We ran HSE06 hybrid DFT on an O vacancy with added H near the interface of SiO₂ on the polar faces of GaN (2.5 Å into the amorphous SiO2 from interface 1, the Ga face, (0001), of GaN against SiO2) (remark: one site in one model; the defect moves or rebonds away from this site; the passivant doesn't stay bonded at the defect; not checked against measurements) and found that its ΔE(passivation) with H₂ molecules as the source or sink of atoms, for εF at midgap in GaN (negative values exothermic) is -0.85 eV.
When the hydrogen–oxygen-vacancy complex in the vicinity of the Si(001)–SiO₂ interface (0.5 Å into the amorphous SiO2 from interface 1) is calculated with r2SCAN meta-GGA (remark: one site in one model; not checked against measurements), the passivation reaction energy referenced to molecular H₂ (EF at Si mid-gap, negative = exothermic) is 0.76 eV.
We ran r2SCAN meta-GGA on an O vacancy with added H near the interface of orthorhombic HfO₂(100) on amorphous SiO₂ (0.7 Å into the orthorhombic HfO2 from interface 1) (remark: one site in one model; the defect moves or rebonds away from this site; the passivant doesn't stay bonded at the defect; its depth differs with its charge; not checked against measurements) and found that its ΔEr of passivation by H₂ gas (ΔEr < 0 exothermic), EF = midgap of orthorhombic HfO₂ is -0.09 eV.
When an O vacancy with added H near the interface of amorphous Al2O3 on β-Ga2O3(-201) (5.0 Å into the amorphous Al2O3 from interface 1) is calculated with r2SCAN meta-GGA (remark: one site in one model; a lower structure may be missing; the passivant doesn't stay bonded at the defect; not checked against measurements), the passivation reaction energy (negative if exothermic) exchanging atoms with H2 molecules (Fermi level at mid-gap of β-Ga2O3) is -0.29 eV.
We ran r2SCAN meta-GGA on Si on Zn's site with added H near the interface of amorphous Al2O3 on ZnO(11-20) (2.4 Å into the ZnO from interface 1) (remark: one site in one model; not checked against measurements) and found that its ΔE(passivation) with H₂ molecules as the source or sink of atoms, for εF at midgap in ZnO (negative values exothermic) is -0.08 eV.
When a Ga vacancy with added H near the interface of amorphous SiO2 on β-Ga2O3(-201) (2.5 Å into the β-Ga2O3 from interface 1) is calculated with HISS (remark: one site in one model; includes a wider rearrangement of the stack; not checked against measurements), the passivation reaction energy (negative if exothermic) exchanging atoms with H2 molecules (Fermi level at mid-gap of β-Ga2O3) is -1.62 eV.
When V_O with added H near the a-ZrO₂/a-Al₂O₃ interface (1.8 Å into the amorphous ZrO2 from interface 1) is calculated with HSE06 hybrid DFT (remark: one site in one model; a lower structure may be missing; the passivant doesn't stay bonded at the defect; its depth differs with its charge; not checked against measurements), the passivation reaction energy referenced to H₂ molecules, with the Fermi level at mid-gap of amorphous ZrO₂ (negative = exothermic) is 0.09 eV.
We ran HISS on W on Ga's site with added H near the interface of amorphous SiO₂ on amorphous InGaZnO₄ (model 2) (6.8 Å into the amorphous InGaZnO4 from interface 1) (remark: one site in one model; includes a wider rearrangement of the stack; an unsure charge correction; not checked against measurements) and found that its passivation reaction energy referenced to H₂ molecules, with the Fermi level at mid-gap of amorphous InGaZnO₄ (negative = exothermic) is -1.74 eV.